* LiC3O3N3H3Cl (R3m): r²SCAN+rVV10 electrons per atom (filled shells, H 1s) 0.5, band centre from the valence band top (filled shells, H 1s) -7.09 eV, electrons per atom (filled shells, Cl 3p) 5.7, band centre from the valence band top (filled shells, Cl 3p) -0.39 eV
* TiPdAgIn (F-43m): r2SCAN electrons per atom (filled shells, Ti 3d) 2.8, band centre from the Fermi level (filled shells, Ti 3d) -1.66 eV, electrons per atom (filled shells, Pd 4d) 9.3, band centre from the Fermi level (filled shells, Pd 4d) -3.41 eV, electrons per atom (filled shells, Ag 4d) 9.7, band centre from the Fermi level (filled shells, Ag 4d) -5.59 eV
* ZnPt2RhSc4 (R-3m): r2SCAN electrons per atom (filled shells, Sc 3d) 1.9, band centre from the Fermi level (filled shells, Sc 3d) -2.64 eV, electrons per atom (filled shells, Rh 4d) 8.4, band centre from the Fermi level (filled shells, Rh 4d) -2.75 eV, electrons per atom (filled shells, Pt 5d) 9.0, band centre from the Fermi level (filled shells, Pt 5d) -3.98 eV
* Sr3Zn7Al2 (R-3m): r2SCAN electrons per atom (filled shells, Zn 3d) 10, band centre from the Fermi level (filled shells, Zn 3d) -7.37 eV, electrons per atom (filled shells, Al 3p) 3.1, band centre from the Fermi level (filled shells, Al 3p) -3.09 eV
* Pt2RhLa2Ca2 (C2/m): r2SCAN electrons per atom (filled shells, Pt 5d) 9.2, band centre from the Fermi level (filled shells, Pt 5d) -3.05 eV
* AuAgCs2Cl6 (Fm-3m): r²SCAN+rVV10 electrons per atom (filled shells, Cs 5p) 6.0, band centre from the Fermi level (filled shells, Cs 5p) -7.10 eV, electrons per atom (filled shells, Ag 4d) 9.6, band centre from the Fermi level (filled shells, Ag 4d) -3.54 eV, electrons per atom (filled shells, Au 5d) 9.3, band centre from the Fermi level (filled shells, Au 5d) -3.86 eV
* Cs7Ca4(N3)15 (P-1): r2SCAN electrons per atom (filled shells, Cs 5p) 6.0, band centre from the valence band top (filled shells, Cs 5p) -7.13 eV, electrons per atom (filled shells, N 2p) 3.3, band centre from the valence band top (filled shells, N 2p) -4.15 eV
* C2H7N3S (P2_1/c): r²SCAN+rVV10 electrons per atom (filled shells, S 3p) 4.5, band centre from the valence band top (filled shells, S 3p) -1.25 eV